Calculated properties

## Ru(CH3C(O)CHC(CH2)O)(acac)2 adsorbed on Ru(10-15), acac: acetylacetonate
r2SCAN+rVV10//rev-vdW-DF2 results
remark: the same calculation in rev-vdW-DF2 missed its lab check
formation energy taking Ru(s), CH4(g), H2O(g) and H2(g) as the reference states: 12.36 eV

## interstitial Cl in amorphous In-Ga-Zn oxide (In:Ga:Zn = 2:2:1), at a site where it rests at charge -1 as a chloride ion, with Cl bonded to Ga at 2.48 Å, In at 2.61 Å, In at 2.95 Å, Fermi level at the conduction band minimum, against ½Cl2
r2SCAN results
remark: a learned potential made the glass; not checked against measurements; one site in one model
defect formation energy, q = -1: -0.46 eV

## cyclo[C(CH2CH3)(SiH)CHCHCHCH] adsorbed on Si-terminated NiSi2(111)
RPBE//rev-vdW-DF2 results
remark: the same calculation in rev-vdW-DF2 missed its lab check
ΔEf (vs. CH4(g), SiH4(g), H2(g)): 8.26 eV

## CH2CH on Rh(111) with 4.0 preadsorbed CH per nm², cell cross-section 1.01 nm^2
RPBE//rev-vdW-DF2 results
remark: the same calculation in rev-vdW-DF2 missed its lab check on clean surfaces
formation energy relative to CH4(g) and H2(g): 2.58 eV
change in E_ads with respect to the pristine surface (positive = less strongly bound): 0.17 eV

## a-In-Ga-Zn-O (In:Ga:Zn = 3:2:1) containing an O_i defect, site whose q = 0 relaxed structure is a peroxide, In–O distances 2.12 and 2.18 Å to one O and 2.19 and 2.25 Å to its partner, n-type limit with EF at the CBM, ½O2 reservoir
HSE06 (relaxed in HSE06) results
remark: a learned potential made the glass; not checked against measurements, and a related check on crystals missed; one site in one model
defect formation energy, q = 0: 0.65 eV
defect formation energy, q = -2: -0.62 eV

## C2H5(ads) on TiSi2(021) (C49 structure, Si termination, a < c < b)
rev-vdW-DF2 results
remark: this method missed its lab check
formation energy relative to CH4(g) and H2(g): 0.39 eV

## CH3C(CH2)CH2/Mo(111)
optB88-vdW//rev-vdW-DF2 results
remark: the same calculation in rev-vdW-DF2 missed its lab check
formation energy relative to CH4(g) and H2(g): 2.09 eV

## molecular H2 at an interstitial site in a-Ga2O3, relative to H2 in the gas phase, Fermi level at the CBM, averaged over positions next to voids
HSE06 (relaxed in HSE06) results
remark: a learned potential made the glass; not checked against measurements
E_f(intact H2, q = 0): 0.22 eV